{"formula": "Hf5MoN6", "sg": "P-62m", "xc": "DFT (r2SCAN)", "volume per atom [A^3/atom]": 11.3}
{"formula": "W2STe3", "sg": "Pm", "case": "Sb at the W position (Sb_{W}) (site 2 of 4), dopant: Sb, 12.5%", "xc": "DFT (LDA)", "density of states N(E) averaged over approximately EF ± 0.4 eV [states/eV per atom]": 0.374}
{"formula": "Ni5O8", "sg": "R-3m", "xc": "PBEsol+DMFT", "maximum dynamically screened moment of a d shell in the paramagnetic state [μ_B]": 1.839, "largest instantaneous d-electron local moment [μ_B]": 1.892}
{"formula": "fcc Ag", "xc": "r²SCAN+rVV10", "density of states N(E) averaged over approximately EF ± 0.2 eV [states/eV per atom]": 0.259, "⟨vF⟩ [10⁵ m/s]": 14.65}
{"formula": "YWN3", "sg": "Pmc2_1", "case": "(010)-oriented surface, 5.9 Å thin film", "xc": "DFT-PBEsol", "surface energy per unit area [J/m2]": 0.92}
{"formula": "MgCuAgI4", "sg": "I-4", "xc": "OFR2", "average electron effective mass [m_0]": 0.25}
{"formula": "LiNbO3-type ZnTiO3", "case": "Re at the Ti position (Re_{Ti}), on 1 of 8 sublattice sites", "xc": "DFT-PBEsol", "cell spin magnetic moment [μ_B]": 3}
{"formula": "Pb4SnS5", "sg": "I4/m", "case": "(110)-oriented surface, 13.1 Å thin film", "xc": "r²SCAN+rVV10", "ionization potential (IP) [eV]": 4.48}
{"formula": "Ti4FeZn", "sg": "P4/mmm", "xc": "MACE-MPA-0 (machine-learned potential)", "remark": "without LO-TO splitting", "maximum zone-center phonon frequency (no LO-TO splitting) [cm⁻¹]": 291}
{"formula": "MoWNi8", "sg": "P2/m", "xc": "hybrid DFT (HSE06)", "remark": "doubtful: the cell isn't fully relaxed", "density of states N(E) averaged over approximately EF ± 0.4 eV [states/eV per atom]": 0.448, "degree of spin polarisation around EF [%]": -19.93, "maximum local spin moment [μ_B]": 1.002}
{"formula": "VTe2", "sg": "P-6m2", "case": "Sb substituting for Te (site 1 of 4), 12.5% Sb", "xc": "r²SCAN+D3(BJ)", "density of states N(E) averaged over approximately EF ± 0.4 eV [states/eV per atom]": 0.501, "degree of spin polarisation around EF [%]": 32.56, "cell spin magnetic moment [μ_B]": 4.832, "maximum local spin moment [μ_B]": 1.706}
{"formula": "Mg3MnO4", "sg": "Pmmm", "case": "N at the O position (N_{O}) (site 1 of 3), on 1 of 16 sublattice sites", "xc": "DFT (r2SCAN)", "substitutional energy [eV]": 5.02}